compound  symmetry  system  theory  remark  result
Nb4Co4SiGe3  P-43m  -  r²SCAN  -  isotropic shear modulus μ (Hill approximation) 111.4 GPa; polycrystalline Young's modulus (Hill) 281.6 GPa; ΔH_mix relative to NbCoGe (F-43m) and NbCoSi (F-43m) 0.277 meV atom⁻¹; Poisson's ratio (Hill) 0.265; polycrystalline P-wave velocity 6.654 km s⁻¹; polycrystalline shear wave velocity 3.764 km s⁻¹
Ti3TaN  Pm-3m, No. 221  neutral Va_Ta, calculated in a cell of 40 atoms  HSE  -  DOS near E_F (about ±0.4 eV) 0.472 states/eV per atom
VPtGa  I4mm, No. 107  -  HISS  -  calculated band gap E_g 0.0 eV
Sr2Rh3PdGe4  P-4m2  neutral Ge interstitial, 30-atom cell  r²SCAN  -  DOS near E_F (about ±0.4 eV) 0.492 states/eV per atom
ZrTiCu2Si4  P4mm  neutral Si vacancy (next to 4 Si, 2 Ti and 2 Zr), 32-atom cell, from the pure elements  HSE  doubtful: it includes the strain energy of another functional's geometry  defect formation enthalpy ΔH_f 2.3 eV
Bi2Ge2O7  C2/m  (110) surface, 5.7 Å film  LDA  -  electron affinity 4.1 eV
(10-10) CsNiI3 surface  P6_3/mmc, No. 194  20.5 Å thick  r²SCAN+rVV10  not the ground state  magnetic moment 0.4 μB/atom
(11-20) Al4NP3 surface  R3m, No. 160  3.7 Å thick  HSE  -  ionization potential 6.4 eV
(110) Ba2Ta2O7 surface  C2/m, No. 12  12.4 Å thick  LDA  doubtful: it includes the strain energy of another functional's geometry  surface energy per unit area 0.6 J/m2
Hf2ZrCo4Si4  Immm, No. 71  neutral H_i, calculated in a cell of 33 atoms  r²SCAN  -  largest displacement magnitude among host-lattice atoms 0.044 Å
TaMoAs4  P2/m  -  GGA-PBEsol  -  DOS near E_F (about ±0.4 eV) 0.348 states/eV per atom; isotropic shear modulus μ (Hill approximation) 92.46 GPa; polycrystalline Young's modulus (Hill) 230.2 GPa; highest zone-center phonon frequency of the computed cell 292.1 1/cm; Poisson's ratio (Hill) 0.245; polycrystalline P-wave velocity 5.414 km s⁻¹
Ca2Ag5Zn2  P4/mmm, No. 123  -  HSE12s  -  DOS near E_F (about ±0.4 eV) 0.336 states/eV per atom
CdSnAsSb  Cc, No. 9  Zn_Cd, substitution level 1/8  HSE  -  calculated occupied-unoccupied gap 0.185 eV
Ga4SeS3  C2/m  -  rVV10  -  incompressibility 34 GPa
merenskyite (PdTe2)  -  Ag_Pd, substitution level 1/9  optB86b-vdW  doubtful: it includes the strain energy of another functional's geometry  substitution energy E_sub 1.1 eV
CdHgSSe  P3m1, No. 156  -  sX-LDA  -  calculated largest gap near E_F 0.341 eV; calculated occupied-unoccupied gap 0.341 eV